Simulation summary

We ran r²SCAN on PrCoSi (P4/nmm, tetragonal) and found that its Pr 5d orbital occupancy per atom is 2.4, its centre of gravity of the occupied Pr 5d states with respect to the Fermi energy is -2.02 eV, its Co 3d orbital occupancy per atom is 7.9, its centre of gravity of the occupied Co 3d states with respect to the Fermi energy is -2.09 eV, its Si 3p orbital occupancy per atom is 3.0 and its centre of gravity of the occupied Si 3p states with respect to the Fermi energy is -3.03 eV.
We ran r²SCAN+U+rVV10 on C₁₀H₂₂CoN₄O₁₆P₄ (P1̄, triclinic) and found that its C 2p orbital occupancy per atom is 2.7, its barycentre of the filled part of the C 2p band referenced to the valence band edge Ev is -5.54 eV, its P 3p orbital occupancy per atom is 1.3, its barycentre of the filled part of the P 3p band referenced to the valence band edge Ev is -5.94 eV, its O 2p orbital occupancy per atom is 5.0 and its barycentre of the filled part of the O 2p band referenced to the valence band edge Ev is -3.84 eV.
We ran r²SCAN on Ni₄Pt (Imma, orthorhombic) and found that its Ni 3d orbital occupancy per atom is 8.8, its centre of gravity of the occupied Ni 3d states with respect to the Fermi energy is -2.18 eV, its Pt 5d orbital occupancy per atom is 9.1 and its centre of gravity of the occupied Pt 5d states with respect to the Fermi energy is -3.96 eV.
When ScAgAl₂ (P4/mmm, tetragonal) is calculated with r²SCAN, the Sc 3d orbital occupancy per atom is 2.1, the centre of gravity of the occupied Sc 3d states with respect to the Fermi energy is -1.67 eV, the Ag 4d orbital occupancy per atom is 9.7, the centre of gravity of the occupied Ag 4d states with respect to the Fermi energy is -5.42 eV, the Al 3p orbital occupancy per atom is 2.4 and the centre of gravity of the occupied Al 3p states with respect to the Fermi energy is -2.98 eV.
When Nb₄CP₂ (P6̄2m, hexagonal) is calculated with r²SCAN, the Nb 4d orbital occupancy per atom is 4.3, the centre of gravity of the occupied Nb 4d states with respect to the Fermi energy is -3.28 eV, the C 2p orbital occupancy per atom is 3.2, the centre of gravity of the occupied C 2p states with respect to the Fermi energy is -4.62 eV, the P 3p orbital occupancy per atom is 3.5 and the centre of gravity of the occupied P 3p states with respect to the Fermi energy is -4.74 eV.
When La₂Zn₅Si₃ (P4̄m2, tetragonal) is calculated with r²SCAN, the La 5d orbital occupancy per atom is 2.7, the centre of gravity of the occupied La 5d states with respect to the Fermi energy is -2.48 eV, the La 4f orbital occupancy per atom is 0.2, the centre of gravity of the occupied La 4f states with respect to the Fermi energy is -1.71 eV, the Zn 3d orbital occupancy per atom is 9.9 and the centre of gravity of the occupied Zn 3d states with respect to the Fermi energy is -7.52 eV.
When Hf₂MnPt₉ (P4/mmm, tetragonal) is calculated with r²SCAN, the Hf 5d orbital occupancy per atom is 2.9, the centre of gravity of the occupied Hf 5d states with respect to the Fermi energy is -3.89 eV, the Mn 3d orbital occupancy per atom is 5.4, the centre of gravity of the occupied Mn 3d states with respect to the Fermi energy is -2.89 eV, the Pt 5d orbital occupancy per atom is 9.0 and the centre of gravity of the occupied Pt 5d states with respect to the Fermi energy is -3.57 eV.
When Cs₂RbNbTe₄ (I4̄2m, tetragonal) is calculated with r²SCAN+rVV10, the Te 5s orbital occupancy per atom is 1.8, the barycentre of the filled part of the Te 5s band referenced to the valence band edge Ev is -9.80 eV, the Te 5p orbital occupancy per atom is 4.7 and the barycentre of the filled part of the Te 5p band referenced to the valence band edge Ev is -1.18 eV.
When RbNpSnTe₃ (P2₁/m, monoclinic) is calculated with r²SCAN+rVV10, the Rb 4p orbital occupancy per atom is 6.0, the barycentre of the filled part of the Rb 4p band referenced to the valence band edge Ev is -11.91 eV, the Np 6d orbital occupancy per atom is 2.0, the Np 5f orbital occupancy per atom is 4.2, the barycentre of the filled part of the Np 5f band referenced to the valence band edge Ev is -0.73 eV and the Sn 5s orbital occupancy per atom is 1.7.
We ran r²SCAN on AgNiSe₂ (R3̄m, rhombohedral) and found that its Ag 4d orbital occupancy per atom is 9.8, its centre of gravity of the occupied Ag 4d states with respect to the Fermi energy is -4.15 eV, its Ni 3d orbital occupancy per atom is 8.6, its centre of gravity of the occupied Ni 3d states with respect to the Fermi energy is -2.55 eV, its Se 4p orbital occupancy per atom is 4.7 and its centre of gravity of the occupied Se 4p states with respect to the Fermi energy is -3.58 eV.
We ran r²SCAN on high-temperature tetragonal La₂CuO₄ and found that its La 5d orbital occupancy per atom is 1.2, its barycentre of the filled part of the La 5d band referenced to the valence band edge Ev is -3.58 eV, its La 4f orbital occupancy per atom is 0.2, its barycentre of the filled part of the La 4f band referenced to the valence band edge Ev is -2.66 eV, its Cu 3d orbital occupancy per atom is 9.2 and its barycentre of the filled part of the Cu 3d band referenced to the valence band edge Ev is -2.55 eV.
When BiGaSe₃ (P2₁/m, monoclinic) is calculated with r²SCAN+rVV10, the Se 4p orbital occupancy per atom is 4.5 and the barycentre of the filled part of the Se 4p band referenced to the valence band edge Ev is -2.40 eV.